First-principles data

Rh2VIn (space group I4/mmm) was studied in r²SCAN, where its electric field gradient Vzz at Rh equals 3.26 ×10²¹ V/m², its asymmetry parameter η of the Rh EFG tensor equals 0.14, its electric field gradient Vzz at V equals 5.43 ×10²¹ V/m², its asymmetry parameter η of the V EFG tensor equals 0.01, its unsigned quadrupole coupling constant (QCC) of V equals 6.83 MHz and its highest-frequency V NQR line equals 1.46 MHz.
SrCa3La2Sb2O12 (space group P1) was studied in r²SCAN, where its avg. Bader vol. (Sr) equals 16.4 Å³, its avg. Bader vol. (Ca) equals 11.5 Å³, its avg. Bader vol. (La) equals 18.5 Å³, its avg. Bader vol. (Sb) equals 8.8 Å³ and its avg. Bader vol. (O) equals 14.3 Å³.
Sr2Pd7In12 (space group P-6) was studied in r²SCAN, where its Bader partial charge averaged over Sr sites equals 1.41 e, its Bader partial charge averaged over Pd sites equals -0.89 e and its Bader partial charge averaged over In sites equals 0.29 e.
Within r2SCAN shifted to the HSE06 gap, Cs2PmTbO4 (space group P2/m) is found to have a RI (long-wavelength limit) of 1.92, a high-frequency dielectric constant ε∞ of 3.68, a refractive index at a wavelength of 589 nm of 1.95, an optical birefringence (λ → ∞) of 0.061, a birefringence (λ = 589 nm) of 0.063 and an Abbe value of 35.
Within HSE, TlV2O4(IO3)3 (space group Ima2) is found to have a calculated Eg^dir of 2.77 eV, a calculated electronic band gap Eg with SOC included of 2.75 eV and a calculated Eg^dir (with SOC) of 2.75 eV.
Within HSE, CsZn4Sb3 (space group P4/mmm) is found to have a calculated electronic band gap Eg with SOC included of 0.00 eV.
Within r2SCAN+rVV10 shifted to the HSE06 gap, GdYBr6 (space group C2) is found to have a refractive index along c* at a wavelength of 589 nm of 1.85, a refractive index for 589 nm light polarised parallel to the a-axis of 1.88 and a refractive index n along [010] at λ = 589 nm of 1.88.
Within r2SCAN+U, CaFeO(AsO4) (space group P212121) is found to have an electric field gradient Vzz at As of 5.23 ×10²¹ V/m², an asymmetry parameter η of the As EFG tensor of 0.95, an unsigned quadrupole coupling constant (QCC) of As of 39.3 MHz and a highest-frequency As NQR line of 22.4 MHz.
Within r²SCAN, AgGaAl4 (space group P2/c) is found to have a spectral width of the hyperbolic regime of 0.00 eV and a ⟨ε2^inter⟩ (800–2500 nm) of 94.
Within r2SCAN shifted to the HSE06 gap, YbPuO4 (space group R-3m) is found to have a RI (long-wavelength limit) of 2.31, a high-frequency dielectric constant ε∞ of 5.34, a refractive index at a wavelength of 589 nm of 2.41, an optical birefringence (λ → ∞) of 0.183, a birefringence (λ = 589 nm) of 0.199 and an Abbe value of 18.
Within r²SCAN, La2Ni4Al5 (space group Fmmm) is found to have an Al 3p orbital occupancy per atom of 2.3 and a band center ε_3p − EF of occupied Al states of -3.14 eV.
Within r²SCAN, MgVTeO6 (space group P-31c) is found to have a valence band effective density of states Nv at 300 K of 6.6e+20 cm^-3, a splitting between the top valence band and the next same-spin band of 0.00 eV and an energy separation between the spin-up and spin-down valence-band maxima of 1.51 eV.
Pd2PtGe (space group P4/mmm) was studied in r²SCAN, where its nearest-neighbour spacing d(Pd–Pd) equals 2.74 Å and its minimum platinum–germanium bond distance d_min equals 2.74 Å.
Y6NiGa2 (space group P-62m) was studied in r²SCAN, where its minimum yttrium–nickel bond distance d_min equals 2.79 Å and its minimum yttrium–gallium bond distance d_min equals 3.18 Å.
Within r²SCAN, Ca4AuAl (space group P2_1/m) is found to have an avg. Bader vol. (Ca) of 17.7 Å³, an avg. Bader vol. (Au) of 50.3 Å³ and an avg. Bader vol. (Al) of 59.3 Å³.
Within r2SCAN+rVV10, AuGaTe4 (space group C2/m) is found to have a reflectance at 450 nm of 65 %, a reflectance at 550 nm of 68 %, a reflectance at 633 nm of 67 % and a reflectance at 650 nm of 67 %.
Within r²SCAN, Zr4Ga5Al (space group P4/m) is found to have a C11 of 179 GPa, a C12 of 56.8 GPa, a C13 of 71.3 GPa, a C33 of 177 GPa, a C44 of 93.6 GPa and a C66 of 59.8 GPa.
Within r2SCAN+rVV10, PdPtTe3 (space group R-3) is found to have a reflectance at 450 nm of 57 %, a reflectance at 550 nm of 56 %, a reflectance at 633 nm of 53 % and a reflectance at 650 nm of 54 %.
FeRhIr (space group P3m1) was studied in r²SCAN, where its density of states at the Fermi level with spin-orbit coupling equals 1.09 per eV per atom and its binding energy per atom relative to free atoms (SOC included) equals 5.48 eV per atom.
Within r2SCAN+U, CaLaFeSnO6 (space group Pc) is found to have an electron DOS mass mde of 26 m_0, a conduction band effective density of states Nc at 300 K of 3.3e+21 cm^-3, an energy difference from the first conduction band to the next with the same spin of 0.00 eV, a hole effective mass of 3.0 m_0, a valence band DOS mass of 4.0 m_0 and a valence band effective density of states Nv at 300 K of 2e+20 cm^-3.
MgPd14In (space group P4/mmm) was studied in r²SCAN, where its DOS(EF) equals 1.15 per eV per atom.
Within r2SCAN+rVV10, CuAu-ordered Ga2SbAs is found to have an in-plane (ab) hole effective mass of 0.25 m_0 and a c-axis hole effective mass of 0.31 m_0.
Rb2CuVTe4 (space group Fddd) was studied in r2SCAN+rVV10, where its Rb 4p orbital occupancy per atom equals 6.0, its VBM-referenced center of mass of the occupied Rb 4p partial DOS equals -11.25 eV, its Cu 3d orbital occupancy per atom equals 9.8, its VBM-referenced center of mass of the occupied Cu 3d partial DOS equals -2.43 eV, its V 3d orbital occupancy per atom equals 3.9 and its VBM-referenced center of mass of the occupied V 3d partial DOS equals -1.89 eV.
Within r²SCAN, WFe2 (space group Fd-3m) is found to have an ωp of 4.05 eV, an RMS Fermi velocity of 2.93 ×10⁵ m/s, a ρλ of 9.42 ×10⁻¹⁶ Ω m² and a degree of spin polarization of the current of 21 %.